Calculated properties

At the r2SCAN level, NaCl-type magnesium selenide ([110]–[001] shear strain: +5.4%) shows a calculated minimum vertical band gap of 3.132 eV. When unstrained MgSe (zinc blende, F-43m) is measured, the band gap is 4.05 eV (300 K).
According to rev-vdW-DF2, orthorhombic LaAgPt2Zn2 [Cccm, #66] has a N(E) within ~0.4 eV of E_F of 0.447 states/eV per atom.
According to r2SCAN+D3(BJ)-ATM, R-niobium pentoxide [C2/m, #12] (remark: without LO-TO splitting) has a highest phonon wavenumber at q = 0 (without LO–TO splitting) of 830 cm^-1. Measurements on it find a highest zone-centre phonon of 995 cm⁻¹ (N, 298 K).
At the r2SCANh level, rhombohedral LuAP [R-3c, #167] (at the lattice parameters of LaAlO3) shows a calculated E_gap of 6.1 eV.
According to r2SCAN, orthorhombic RbO2Cl [Cmcm, #63] (biaxial ε_∥ = -1%, (001) plane) has a lattice constant a of 6.286 Å, a lattice parameter b of 6.397 Å, a lattice parameter c of 7.874 Å, a theoretical density of 3.208 g/cm^3, a ⟨d_NN⟩ of 1.914 Å and a distance from oxygen to the closest atom in its first coordination shell of 1.573 Å.
At the r2SCAN level, rhombohedral LiCaRuGa3 [R3m, #160] (biaxial ε_∥ = -1.5%, (0001) plane) (remark: without LO-TO splitting) shows a highest phonon wavenumber at q = 0 (without LO–TO splitting) of 338 cm^-1.
At the PBEsol level, cubic Li2NaZnF6 [Fm-3m, #225] (remark: doubtful: the average over energy may be far from the value at the Fermi level itself, and can even change the other way) shows a N(E) within ~0.2 eV of E_F of 0.823 states/eV per atom.
According to r2SCAN, orthorhombic Y2Ir2In [Immm, #71] (biaxial ε_∥ = +1.5%, (100) plane) has a lattice constant a of 4.314 Å, a lattice parameter b of 5.981 Å, a lattice parameter c of 8.445 Å, a theoretical density of 10.32 g/cm^3, a ⟨d_NN⟩ of 2.791 Å and a distance from iridium to the closest atom in its first coordination shell of 2.582 Å.
According to r2SCAN0+SOC, trigonal PbBe7S5Se3 [P3m1, #156] has a calculated minimum vertical band gap of 1.756 eV.
At the mBEEF level, tetragonal MgHf2Ti [P4/mmm, #123] shows a formation energy per atom of 0.0 eV/atom.
At the AK13 level, RbLiI2 [Immm] (remark: doubtful) shows a directional harmonic mean hole mass ⟨1/m_h*⟩⁻¹ of 1.361 mₑ.
According to r2SCAN, CuGaSSe [I212121] (on the lattice of CuInSSe) has a calculated E_gap of 0.3 eV. In experiments on unstrained CuGaSSe (I-42d), the optical gap is 1.92 eV (absorption).